DFT results

r2SCAN+U predicts that TiO (titanium monoxide) in Pm-3m, no. 221 has a largest atomic magnetic moment of 0.59 Bohr magnetons, a saturation magnetic polarisation J_s of 0.10 T, an unsigned degree of spin polarisation at E_F of 1 % and an E(lowest non-FM order) − E(FM) of -5 meV per magnetic atom. r²SCAN predicts that O7 Os2 Sr1 in I4/mmm, no. 139 has a largest atomic magnetic moment of 0.45 Bohr magnetons, a saturation magnetic polarisation J_s of 0.00 T, an unsigned degree of spin polarisation at E_F of 0.0 % and an E(lowest non-FM order) − E(FM) of -10 meV per magnetic atom. r²SCAN gives F6 Rb2 Tc1 in P-3m1, no. 164 a largest atomic magnetic moment of 1.73 Bohr magnetons, a saturation magnetic polarisation J_s of 0.00 T and an E(lowest non-FM order) − E(FM) of -1 meV per magnetic atom. r2SCAN+U gives Ag5 Cl12 Ni1 in P-1, no. 2 a largest atomic magnetic moment of 1.69 Bohr magnetons, a saturation magnetic polarisation J_s of 0.00 T and an E(lowest non-FM order) − E(FM) of -1 meV per magnetic atom. r2SCAN+U gives Fe4 O12 V3 in P1, no. 1 a largest atomic magnetic moment of 3.91 Bohr magnetons, a saturation magnetic polarisation J_s of 1.00 T and an E(lowest non-FM order) − E(FM) of -56.9 meV per magnetic atom. PBE+U predicts that Sr2FeSiO6 in Fm-3m has a largest atomic magnetic moment of 3.92 Bohr magnetons, a saturation magnetic polarisation J_s of 0.61 T, an unsigned degree of spin polarisation at E_F of 83 % and an E(lowest non-FM order) − E(FM) of 16 meV per magnetic atom. r²SCAN gives Hg1 Ni1 Pd2 in P4/mmm, no. 123 a largest atomic magnetic moment of 1.02 Bohr magnetons, a saturation magnetic polarisation J_s of 0.00 T, an unsigned degree of spin polarisation at E_F of 0.0 % and an E(lowest non-FM order) − E(FM) of -4.8 meV per magnetic atom. r2SCAN+rVV10 predicts that CuFe3O5 in C2/m has a largest atomic magnetic moment of 3.85 Bohr magnetons, a saturation magnetic polarisation J_s of 0.00 T and an E(lowest non-FM order) − E(FM) of -272 meV per magnetic atom. r²SCAN predicts that Co6 Ge3 Ti2 V1 in I4/mmm, no. 139 has a largest atomic magnetic moment of 1.23 Bohr magnetons, a saturation magnetic polarisation J_s of 0.56 T, an unsigned degree of spin polarisation at E_F of 100 % and an E(lowest non-FM order) − E(FM) of 84 meV per magnetic atom. r²SCAN gives Cu3 Li3 Ru1 in P-3, no. 147 (remark: the magnetic order is undecided) a largest atomic magnetic moment of 0.43 Bohr magnetons, a saturation magnetic polarisation J_s of 0.00 T, an unsigned degree of spin polarisation at E_F of 0.0 % and an E(lowest non-FM order) − E(FM) of -1 meV per magnetic atom. r²SCAN predicts that V5Fe8Al3 in Pm-3m has a largest atomic magnetic moment of 1.35 Bohr magnetons, a saturation magnetic polarisation J_s of 0.00 T and an unsigned degree of spin polarisation at E_F of 0.0 %. r²SCAN gives MnU2N3 in Immm a largest atomic magnetic moment of 2.29 Bohr magnetons, a saturation magnetic polarisation J_s of 0.23 T and an unsigned degree of spin polarisation at E_F of 71 %. r2SCAN+U predicts that LiMnPO4 in I-4 has a largest atomic magnetic moment of 4.13 Bohr magnetons, a saturation magnetic polarisation J_s of 0.00 T and an E(lowest non-FM order) − E(FM) of -4 meV per magnetic atom. Experimentally, LiMnPO4 (olivine, Pnma) has an ordered moment of 5.2 μB (for Mn, neutron diffraction). r2SCAN+U gives O8 Si2 Sr2 V1 in P4bm, no. 100 (remark: the magnetic order is undecided) a largest atomic magnetic moment of 0.71 Bohr magnetons, a saturation magnetic polarisation J_s of 0.00 T and an E(lowest non-FM order) − E(FM) of 0.0 meV per magnetic atom. r2SCAN+U+rVV10 gives Cl6 Mn1 Ti2 in P-31m, no. 162 (remark: the magnetic order is undecided) a largest atomic magnetic moment of 4.48 Bohr magnetons and a saturation magnetic polarisation J_s of 0.00 T. r2SCAN+U predicts that Cr2 Ni3 O8 in R-3m, no. 166 (remark: the magnetic order is undecided) has a largest atomic magnetic moment of 1.66 Bohr magnetons and an E(lowest non-FM order) − E(FM) of -7 meV per magnetic atom. r²SCAN gives Ca1 Co2 Mn1 O6 in Cmcm, no. 63 a largest atomic magnetic moment of 2.52 Bohr magnetons, a saturation magnetic polarisation J_s of 0.00 T and an E(lowest non-FM order) − E(FM) of 0.0 meV per magnetic atom. r²SCAN predicts that Fe2 O4 Sr1 in P-31m, no. 162 has a largest atomic magnetic moment of 3.45 Bohr magnetons, a saturation magnetic polarisation J_s of 0.00 T and an E(lowest non-FM order) − E(FM) of -469 meV per magnetic atom. r2SCAN+U gives Cr1 Lu3 O6 in R-3, no. 148 (remark: the magnetic order is undecided) a largest atomic magnetic moment of 2.50 Bohr magnetons, a saturation magnetic polarisation J_s of 0.27 T and an E(lowest non-FM order) − E(FM) of 0.0 meV per magnetic atom. r2SCAN+U gives Bi2 Fe1 Mn1 O6 in Pc, no. 7 a largest atomic magnetic moment of 3.85 Bohr magnetons, a saturation magnetic polarisation J_s of 0.00 T and an E(lowest non-FM order) − E(FM) of -96 meV per magnetic atom. r2SCAN+U predicts that Cr2 Fe4 O9 in Cc, no. 9 has a largest atomic magnetic moment of 3.89 Bohr magnetons, a saturation magnetic polarisation J_s of 0.00 T and an E(lowest non-FM order) − E(FM) of -178 meV per magnetic atom. r2SCAN+rVV10 gives Br1 C1 Gd2 in R-3m, no. 166 a largest atomic magnetic moment of 7.03 Bohr magnetons, a saturation magnetic polarisation J_s of 2.01 T, an unsigned degree of spin polarisation at E_F of 22 % and an E(lowest non-FM order) − E(FM) of 4.9 meV per magnetic atom. r²SCAN gives Hf1 Rh1 Zr2 in I-42m, no. 121 a largest atomic magnetic moment of 0.12 Bohr magnetons, a saturation magnetic polarisation J_s of 0.04 T, an unsigned degree of spin polarisation at E_F of 7 % and an E(lowest non-FM order) − E(FM) of 4 meV per magnetic atom. r²SCAN gives UNiGe in Pnma a largest atomic magnetic moment of 2.14 Bohr magnetons, a saturation magnetic polarisation J_s of 0.00 T, an unsigned degree of spin polarisation at E_F of 0.0 % and an E(lowest non-FM order) − E(FM) of -45 meV per magnetic atom.